Calculated properties

[r2SCAN] CuHoS₃Sr (space group Cmcm): cell volume per atom = 22 A^3/atom